Calculated properties

lanthanum copper gold germanide (La4Cu2AuGe) (Pmm2, #25) by hybrid DFT (HSE06) → V/N 26.8 Å³/atom
RbCaSbI6 (P312, #149), -0.75% biaxial strain in the (0001) plane by SG4 → V/N 48.8 Å³/atom
Sr2Zn intermetallic (I4/mmm, #139) by hybrid DFT (HSE06) → V/N 38.8 Å³/atom
Ta2W2Ru intermetallic (P-1, #2) by PET-OMat-S (machine-learned potential) → V/N 16.5 Å³/atom
Ta7Pt (I4/mmm), -0.5% uniaxial strain along [100] by EAM (force field) → V/N 17.9 Å³/atom
CrMo2Rh6Pt3 (C2/m) by DFT (PBEsol) → V/N 14.0 Å³/atom
Bi2S2ICl (Pm, #6) by r2SCAN+D3(BJ) → V/N 31.2 Å³/atom
V2In intermetallic (I4/mmm, #139), -1% biaxial strain in the (001) plane by r2SCAN+SOC → V/N 15.7 Å³/atom
Li2TlPO4 (I-42m, #121) by LAK → V/N 12.7 Å³/atom
cesium rubidium lithium iodide (CsRbLi3I5) (Cm, #8) by PET-OMat-S+D3(BJ) (machine-learned potential) → V/N 36.0 Å³/atom
VS2IBr (P-1, #2) by r2SCAN+D3(BJ)-ATM → V/N 25.1 Å³/atom
rubidium silver carbide (RbAgC2) (P4/mmm, #123) by PBE0 → V/N 27.5 Å³/atom
SnGe4SiN8 (R3m, #160) by DFT (r2SCAN) → V/N 10.2 Å³/atom
cesium lithium copper bromide (CsLiCu2Br4) (I222, #23), -1% uniaxial strain along [100] by DFT (r2SCAN) → V/N 32.2 Å³/atom
La2Mn4Al3GaC2 (I4mm, #107) by MACE-MPA-0 (machine-learned potential) → V/N 15.3 Å³/atom
TaRuCo intermetallic (P63/mmc, #194), +1.5% uniaxial strain along [0001] by DFT (PBEsol) → V/N 13.5 Å³/atom